Calculated properties

Q: What does DFT (r2SCAN) give for YTaRu₂ in P4/mmm, tetragonal?
A: The reflectivity at 450 nm is 52 %, the reflectivity at 550 nm is 52 %, the reflectivity at 633 nm is 52 % and the reflectivity at 650 nm is 53 %.